Simulation summary

SiO2 on Si0.75Ge0.25(001) strained to Si, Si dangling bond (backed by two Si and one Ge, a centre of the Pb family) near the interface, 0.9 Å into the Si0.75Ge0.25 from interface 1, total charge 0, reaction: Si-H + H2O → Si-OH + H2
functional: r2SCAN+rVV10 + transition-state theory with a kT/h prefactor
remark: one path at one site in one model; an end point may not be fully relaxed; the reactants have a lower arrangement; not checked against measurements
log10 of the zero-point-corrected forward rate per second (at 125 °C): -2.6
log10 of the zero-point-corrected forward rate per second (at 400 °C): 4.0

an N dangling bond (backed by two Si and one Ga) near the interface of Si3N4 on the polar faces of GaN, 1.1 Å into the amorphous Si3N4 from interface 1, the Ga face, (0001), of GaN against Si3N4, total charge 0, reaction: N-H → bare N + H on a nearby anion
functional: HSE06 + transition-state theory with a kT/h prefactor
remark: one path at one site in one model; not checked against measurements
log10 of the zero-point-corrected forward rate per second (at 125 °C): -14.9
log10 of the zero-point-corrected forward rate per second (at 400 °C): -3.3
log10 of the zero-point-corrected reverse rate per second (at 125 °C): -12.3
log10 of the zero-point-corrected reverse rate per second (at 400 °C): -1.8

an O vacancy near the interface of nitrided SiO2 on the polar faces of 4H-SiC, 0.4 Å into the amorphous SiO2 from interface 1, the Si face, (0001), of 4H-SiC against nitrided SiO2, total charge 0, reaction: Si-Si + H2O → Si-OH + H-Si
functional: r2SCAN + transition-state theory with a kT/h prefactor
remark: one path at one site in one model; may include a change elsewhere in the stack; an end point may not be fully relaxed; not checked against measurements
log10 of the zero-point-corrected forward rate per second (at 125 °C): 2.0
log10 of the zero-point-corrected forward rate per second (at 400 °C): 6.7
log10 of the zero-point-corrected reverse rate per second (at 125 °C): -11.3
log10 of the zero-point-corrected reverse rate per second (at 400 °C): -1.2

an O vacancy near the interface of monoclinic HfO2(001) on amorphous SiO2, 5.9 Å into the monoclinic HfO2 from interface 1, total charge 0, reaction: among the atoms of the O vacancy + H2, a step that breaks Hf-H, Hf-H and Hf-H and forms Hf-H and Hf-H
functional: r2SCAN+rVV10 + transition-state theory with a kT/h prefactor
remark: one path at one site in one model; a more direct path may be much lower; not checked against measurements
log10 of the zero-point-corrected forward rate per second (at 125 °C): 10.3
log10 of the zero-point-corrected forward rate per second (at 400 °C): 11.6

SiO2 on Si(110), Si dangling bond (backed by three Si, a centre of the Pb family) near the interface, 0.9 Å into the Si from interface 1, total charge 0, reaction: Si• + HF → Si-F + H
functional: RPBE + transition-state theory with a kT/h prefactor
remark: one path at one site in one model; the released atom ends up bonded, not free; not checked against measurements
log10 of the zero-point-corrected forward rate per second (at 125 °C): 4.3
log10 of the zero-point-corrected forward rate per second (at 400 °C): 8.0
log10 of the zero-point-corrected reverse rate per second (at 125 °C): -0.4
log10 of the zero-point-corrected reverse rate per second (at 400 °C): 5.3

a regular In-O bond near the interface of amorphous HfO2 on amorphous In3GaZn2O8, 2.3 Å into the amorphous In3GaZn2O8 from interface 1, total charge 0, reaction: among the atoms of In-O + HF, a step that breaks O-H and forms O-H
functional: RPBE + transition-state theory with a kT/h prefactor
remark: one path at one site in one model; a more direct path may be much lower; not checked against measurements
log10 of the zero-point-corrected forward rate per second (at 125 °C): -4.6
log10 of the zero-point-corrected forward rate per second (at 400 °C): 2.8
log10 of the zero-point-corrected reverse rate per second (at 125 °C): -0.1
log10 of the zero-point-corrected reverse rate per second (at 400 °C): 5.4

N3≡Si• dangling bond near the Si₃N₄/Al₀.₂₅Ga₀.₇₅N polar-face interfaces, 5.1 Å into the amorphous Si3N4 from interface 2, the N face, (000-1), of Al0.25Ga0.75N against Si3N4, total charge 0, reaction: Si• + H2 → Si-H + H
functional: HSE06 + transition-state theory with a kT/h prefactor
remark: one path at one site in one model; not checked against measurements
log10 of the zero-point-corrected forward rate per second (at 125 °C): 8.9
log10 of the zero-point-corrected forward rate per second (at 400 °C): 10.8

near-interface V_O, a-Al₂O₃ on bixbyite In₂O₃(001), 2.4 Å into the bixbyite In2O3 from interface 1, total charge 0, reaction: the O vacancy + H2 → 2 H on its cations
functional: RPBE + transition-state theory with a kT/h prefactor
remark: one path at one site in one model; not checked against measurements
log10 of the zero-point-corrected forward rate per second (at 125 °C): 8.9
log10 of the zero-point-corrected forward rate per second (at 400 °C): 10.8